DFT results

formula; symmetry; system; functional; remark; E_surf [J/m²]
rhombohedral Cl6 La1 Na3 (11-20) surface; R-3, no. 148; 10.5 Å film; HSE06 hybrid DFT; -; 0.26
tetragonal Hf1 Ru1 Sc4 (110) surface; P4/mmm, no. 123; 9.0 Å film; PET-OMAD-S (machine-learned potential); -; 1.32
CaMg5Ag2; Immm; (010) surface, 13.0 Å film; MACE-MPA-0 (machine-learned potential); -; 0.66
SrBiAs; Cmcm; (001) surface, 10.8 Å film; MACE-MPA-0 (machine-learned potential); -; 0.37
Ge3SiC4; Cm; (010) surface, 16.3 Å film; DFT-LDA; doubtful: it includes the strain energy of another functional's geometry; 1.03
tetragonal Au3 Cu1 (100) surface; I4/mmm, no. 139; 5.9 Å film; GGA-PBEsol; -; 1.33
monoclinic Mg2 Nb2 O7 (110) surface; C2/m, no. 12; 10.4 Å film; PET-MAD-S 1.6 (machine-learned potential); -; 0.71
monoclinic dipotassium hexabromoosmate (K2OsBr6); C2/m, no. 12; (001) slab, 17.8 Å film; HSE06 hybrid DFT; -; 0.06